DFT results

According to r2SCAN, Ga2 S1 Se2 [Imm2, #44] (remark: doubtful: two programs disagree under PBEsol) has a calculated band gap of 1.80 eV.